{"formula": "second TS in the aqueous Ga-As bond-breaking reaction between HF and the Ga(OH)₂(H₂O)-AsH₂ cluster model of GaAs", "case": "no further explicit waters, etchant at 1 mol/L, a path on which the metal first binds the new group; at this point: 2 H transfers", "xc": "ωB97M-V/SMD//B3LYP-D4", "Wiberg bond order between the central Ga and the leaving As": 0.80, "IAO partial charge of the central Ga [e]": 1.18, "partial charge on the leaving arsenic from intrinsic atomic orbital analysis [e]": 0.08}